DFT (PBEsol) gives tetragonal Fe2Pd9Bi (I4/mmm, No. 139) (at 2.5 GPa) (remark: not the ground state) a cell volume per atom of 14.8 Å³/atom.
DFT (r2SCAN) predicts that monoclinic Nb2VN3 (Cm, No. 8) (+2.4% uniaxial strain along [100]) has a cell volume per atom of 10.1 Å³/atom.